Simulation summary

[r2SCAN with HSE06 band edges] orthorhombic O4ScV (Cmcm), vanadium monovacancy (v_V) (remark: further charges may be stable): unpaired-spin count for q = -3 = 0.00
[r2SCAN with HSE06 band edges] Ag2WO4 (Pnnm), O vacancy, site 8h at 0.19 0.42 0.26 (remark: further charges may be stable): unpaired-spin count for q = +2 = 0.00, unpaired-spin count for q = 0 = 0.00, unpaired-spin count for q = -1 = 1
[r2SCAN with HSE06 band edges] beta-Ca3N2, Co replacing Ca (Co_Ca): unpaired-spin count for q = +1 = 4, unpaired-spin count for q = 0 = 3, unpaired-spin count for q = -1 = 2
[r2SCAN+rVV10 with HSE06 band edges] Ba2AsSe3Br (Pnma), Se on As's site (remark: further charges may be stable): unpaired-spin count for q = +1 = 0.00, unpaired-spin count for q = 0 = 1, unpaired-spin count for q = -1 = 0.00, unpaired-spin count for q = -3 = 0.00